Q: What does r²SCAN give for a neutral vacant oxygen site (VO) (next to 2 Al and 1 Sc) in ordered ScGa0.5Al0.5O3 [Cm] (30-atom supercell, elemental reference states)?
A: The formation energy is 6.2 eV.

Task: estimate the MACE-MPA-0 (machine-learned potential) result for a neutral vacant oxygen site (VO) (site 1 of 4) in ordered Hf0.5Ti0.5O2 [P21] (24-atom supercell, elemental reference states).
Answer: formation energy 4.8 eV

Task: estimate the MACE-MPA-0+D3(BJ) (machine-learned potential) result for a neutral vacant zirconium site (VZr) in ordered Hf0.5Zr0.5O2 [P-4m2] (24-atom supercell, elemental reference states).
Answer: formation energy 16.1 eV

Task: estimate the PBE+D3(BJ) result for a neutral sulfur antisite on the tin site (SSn) (next to 6 Se) in ordered SnS0.5Se1.5 [P3m1] (24-atom supercell, elemental reference states).
Answer: formation energy 2.1 eV

Q: What does PET-OMAD-S (machine-learned potential) give for a neutral carbon antisite on the nitrogen site (CN) in NbTaCN [P63mc] (in-plane strain: -0.8% biaxial, plane: (0001), cell size: 32 atoms, μ_i = μ_i(pure element))?
A: The formation energy is 1.3 eV.

Task: estimate the LDA result for a neutral native phosphorus interstitial (P(i)) in Hf3Si3P8 [Imm2] (28-atom supercell, elemental reference states).
Answer: formation energy 0.8 eV

Q: What does PET-MAD-S 1.6 (machine-learned potential) give for a neutral vacant nitrogen site (VN) (next to 3 Cu) in Ga2CuSiN4 [P-6m2] (32-atom supercell, elemental reference states)?
A: The formation energy is -1.0 eV.

Task: estimate the MACE-MPA-0+D3(BJ) (machine-learned potential) result for a neutral nitrogen antisite on the aluminum site (NAl) (site 3 of 3) in Al3Ga2InN6 [Pm] (24-atom supercell, elemental reference states).
Answer: formation energy 9.0 eV

Task: estimate the PET-OMat-S (machine-learned potential) result for a neutral titanium antisite on the zirconium site (TiZr) in TiZrHfN3 [P3m1] (24-atom supercell, elemental reference states).
Answer: formation energy 0.2 eV

Task: estimate the r²SCAN result for a neutral vacant zinc site (VZn) (site 2 of 5) in Zn5MgO6 [Cm] (36-atom supercell, elemental reference states).
Answer: formation energy 6.2 eV

Task: estimate the PET-OMat-S+D3(BJ) (machine-learned potential) result for neutral hydrogen in an interstitial position (H(i)) in V3Ga3N8 [Pm] (28-atom supercell, elemental reference states).
Answer: formation energy -1.1 eV

Q: What does SCAN give for a neutral Al vacancy (next to 8 Al, 2 Nb and 2 Ti) in TiNbAl6 [C2/m] (24-atom cell, from the pure elements) (remark: doubtful: it includes the strain energy of another functional's geometry)?
A: The formation energy is 2.6 eV.

Q: What does r²SCAN+D3(BJ)-ATM give for a neutral H interstitial in Cs5RbCl6 [P-3m1] (36-atom cell, from the pure elements) (remark: doubtful: it includes the strain energy of another functional's geometry)?
A: The formation energy is 2.2 eV.

Task: estimate the PET-MAD-S 1.6 (machine-learned potential) result for a neutral Nb-on-Ta antisite in TaNbAl6 [Cmmm] (32-atom cell, from the pure elements).
Answer: formation energy -0.4 eV

Task: estimate the SevenNet-0 (machine-learned potential) result for a neutral vacant oxygen site (VO) (next to 2 Ge and 1 Si) in ordered Ge0.5Si0.5O2 [Cmmm] (48-atom supercell, elemental reference states).
Answer: formation energy 4.6 eV

Q: What does optB88-vdW give for neutral hydrogen in an interstitial position (H(i)) in CdI2-type PtSe2 (27-atom cell, Pt-rich growth conditions) (remark: doubtful: it includes the strain energy of another functional's geometry)?
A: The formation energy is 1.2 eV.